Formula, Space group, System, Theory, Remark, Result
orthorhombic CrMnV3, Cmcm, -, DFT (LDA), -, mean density of states in a window of roughly ±0.2 eV centred on E_F 0.652 states/eV per atom
orthorhombic PtY2Zn3, Pmm2, "In_Zn center (next to 2 Pt and 1 Zn), sublattice concentration 1/24", HSEsol, -, mean density of states in a window of roughly ±0.4 eV centred on E_F 0.519 states/eV per atom
trigonal Ga2LaMgNi2, P-3m1, -, HSE12s, -, mean density of states in a window of roughly ±0.2 eV centred on E_F 0.483 states/eV per atom
rhombohedral HfN4Ti2Zr, R-3m, -, DFT-r2SCAN, -, lattice parameter along the a axis 3.124 Å; lattice parameter c 30.37 Å; volumetric mass density 8.178 g/cm³; mean nearest-neighbour distance 2.182 Å; shortest interatomic distance d_min 2.150 Å
(11-20)-oriented rhombohedral AlSr surface, R-3m, 8.9-Å-thick slab, DFT-HSE06, -, calculated band gap 0.00 eV
cubic Br6Cs2Po, Fm-3m, -, TM, -, calculated largest E_g near the Fermi energy 2.690 eV; calculated highest occupied to lowest unoccupied eigenvalue gap 2.690 eV
BaPd2P4, I4/mmm, -, r²SCAN-L, -, mean density of states in a window of roughly ±0.2 eV centred on E_F 0.268 states/eV per atom
hexagonal Al3Co, P6_3/mmc, -, MEAM (force field), -, bulk modulus B 104 GPa
hexagonal HfN6Nb3Ta2, P-6m2, "C_N center (next to 6 Nb), sublattice concentration 1/24", DFT-HSE06, -, mean density of states in a window of roughly ±0.4 eV centred on E_F 0.182 states/eV per atom
Ca2LaZn2Ga2, R-3m, "(11-20) surface, 8.8 Å film", DFT-PBEsol, -, workfunction 3.46 eV
YTeBr, Pmmn, "sheet, 1 layer", mBEEF, -, electron affinity 4.03 eV
orthorhombic AlLuO3, Imma, "neutral V_Lu center, 40-atom simulation cell, with respect to the elemental phases", optB88-vdW, doubtful: it includes the strain energy of another functional's geometry, E_f 12.54 eV
orthorhombic Sc3Te4, Pbam, "neutral Te_i center, 28-site supercell, μ_Sc at the Sc-rich limit", r²SCAN+SOC, doubtful: it includes the strain energy of another functional's geometry, E_f 4.60 eV
MgPbSSe, P2/m, "neutral Mg-on-Pb antisite (next to 2 S and 4 Se), 32-atom cell, from the pure elements", PET-OMat-S (machine-learned potential), -, E_f -1.37 eV
tetragonal HfSbY, P4/nmm, -, DFT-r2SCAN, -, volume per atom 25.0 Å3/atom
(101)-oriented tetragonal CoSc4 surface, I4/m, 8.9-Å-thick slab, DFT-PBEsol, -, mean nearest-neighbour distance 2.479 Å; extent of the slab's atomic coordinates along the surface normal 8.153 Å; shortest interatomic distance d_min 2.255 Å